First-principles data

With DFT-HSE06, we obtain for Bi4Ca12N3P (space group Im-3m, no. 229) a computed band gap with SOC of 0.52 eV.
With DFT-r2SCAN, we obtain for Ni3Zn9Zr (space group C2/m, no. 12) an interband contribution to ε2 at 3 eV of 13 and an interband contribution to ε2 at 5 eV of 8.4.
Calculations on KMnSe2 (space group P-1, no. 2) with r2SCAN+rVV10 shifted to the HSE06 gap yield a computed absorption threshold measured from the band-gap energy of 0.17 eV, an E_onset (direct absorption, α = 10/μm) of 1.31 eV, an absorption coefficient at 589 nm from direct transitions of 7.7 per μm and a photovoltaic efficiency limit of a 0.5 μm film from direct optical transitions of 26.2 %.
Calculations on Cs2Se5 (space group C2/m, no. 12) with r2SCAN+rVV10 yield an atomic volume of 33.5 Å³ per atom.
Calculations on F18Sb3Tl (space group P-3, no. 147) with r2SCAN+rVV10 yield a mean Bader atomic volume of thallium of 13.1 Å³, a mean Bader atomic volume of antimony of 8.4 Å³ and a mean Bader atomic volume of fluorine of 14.6 Å³.
Calculations on Fe3MgMn3P4 (space group P-6m2, no. 187) with DFT-r2SCAN yield an elastic shear modulus of 93.2 GPa, an elastic modulus of 237 GPa, a transverse contraction ratio of 0.27, a ρ of 5.94 g/cm³, an incompressibility K of 172 GPa and an AU of 0.08.
Calculations on K3CaNi2F9 (space group P-3m1) with r2SCAN+U yield an electron mass m* in the basal (ab) plane of 16 m₀.
With DFT-r2SCAN, we obtain for Cu3Ni2Pt3 (space group Immm, no. 71) an elastic modulus c11 of 250 GPa, an elastic modulus c12 of 181 GPa, an elastic modulus c13 of 175 GPa, an elastic modulus c22 of 284 GPa, an elastic modulus c23 of 183 GPa and an elastic modulus c33 of 276 GPa.
With DFT-r2SCAN, we obtain for AgBaMg2 (space group R3m, no. 160) a Mg–Ag nearest-neighbor distance of 2.85 angstrom, a first-neighbor distance r(Mg–Mg) of 2.99 angstrom and a Ba–Ag nearest-neighbor distance of 3.38 angstrom.
With DFT-r2SCAN, we obtain for Cu3PdY4 (space group Pmm2, no. 25) a resistivity–mean free path product along the worst axis of 27.5 ×10⁻¹⁶ Ω m².
With r2SCAN+U, we obtain for MnO3Rb2 (space group Cmcm, no. 63) a 4p orbital population per Rb atom (occupied states) of 5.9, a mean energy of the filled rubidium 4p states measured from the valence band edge of -10.66 eV, a 3d orbital population per Mn atom (occupied states) of 4.9, a mean energy of the filled manganese 3d states measured from the valence band edge of -3.75 eV, a 2p orbital population per O atom (occupied states) of 5.1 and a mean energy of the filled oxygen 2p states measured from the valence band edge of -2.60 eV.
Calculations on V4W3Ru2 (space group P-3m1) with DFT-r2SCAN yield a σ_abs/V for a small spherical nanoparticle in water at λ = 400–700 nm of 8.2 μm²/μm³ and a σ_abs/V for a small spherical nanoparticle in water at λ = 700–1350 nm of 3.6 μm²/μm³.
With DFT-r2SCAN, we obtain for Au2Sn3Y2 (space group Cmcm, no. 63) a density of states at the Fermi level with spin-orbit coupling of 0.30 per eV per atom.
With r2SCAN+rVV10, we obtain for Cl6GaNpRb2 (space group P-1, no. 2) a m*h (13° off [101]) of 4.0 m₀, a m*h (8° off [10−1]) of 21 m₀ and a hole effective mass at 10° from the normal to the ac plane of 26 m₀.
With DFT-r2SCAN, we obtain for LiGdP4O12 (space group C2/c) a principal component of the electric field gradient at the lithium site of -0.152 ×10²¹ V/m², an electric field gradient asymmetry η at the lithium nucleus of 0.32, an absolute value of the nuclear quadrupole coupling constant of lithium of 0.147 MHz, a highest ν_NQR(Li) of 0.075 MHz, a principal component of the electric field gradient at the gadolinium site of -6.32 ×10²¹ V/m² and an electric field gradient asymmetry η at the gadolinium nucleus of 0.82.
With r2SCAN+U, we obtain for Be3Mn4O12Si3Te (space group P-43n, no. 218) a Pugh's ratio B/G of 2.63, a longitudinal wave speed cL of 7.10 km s⁻¹, a transverse speed of sound of 3.57 km s⁻¹, an average sound velocity of 4.00 km s⁻¹, a characteristic Debye temperature Θ of 506 K and a κph,min of 1.4 W/(m K).